Simulation summary

At the hybrid DFT (HSE06) level, Pd on Hf's site in monoclinic HfO2 [P21/c] (charge -1, spin 1/2, about C1 symmetry, nucleus: Hf with 7 O at 1.99 to 2.30 Å, 3.92 Å from the atom with the most spin) shows a net spin on the atom (in its Voronoi cell) of 0.008 electrons, a net p spin on the atom (in its PAW sphere) of 0.001 electrons and a net d spin on the atom (in its PAW sphere) of 0.009 electrons. At the PBEsol on HSE06 geometries level, a palladium-for-silicon substitution (PdSi) in 4H-silicon carbide (4H polytype, charge -1, spin 3/2, on the hexagonal site of Si, about C3v symmetry, nucleus: Si with 4 C at 1.87 to 1.89 Å, 6.18 Å from the atom with the most spin, mean of 3 alike) shows a net spin on the atom (in its Voronoi cell) of 0.005 electrons.